First-principles data

| Crystal | Space group | Method | Result |
|---|---|---|---|
| ScNbP | #62 | DFT-r2SCAN | ωp 2.90 eV; Fermi-surface rms average of vF 3.60 ×10⁵ m/s; ρλ 21.7 ×10⁻¹⁶ Ω m²; lowest Drude plasma frequency 2.20 eV; ωp,max 3.37 eV; ρλ along the most favorable axis 15.1 ×10⁻¹⁶ Ω m² |
| ErCuIn | #189 | DFT-r2SCAN | reflectance at a wavelength of 450 nm 50 %; reflectance at a wavelength of 550 nm 55 %; reflectance at a wavelength of 633 nm 54 %; reflectance at a wavelength of 650 nm 56 % |